hexagonal Al2CO (aluminium monoxycarbide) [#187] was studied in SevenNet-0 (machine-learned potential), where its volume equals 10.7 Å³/atom.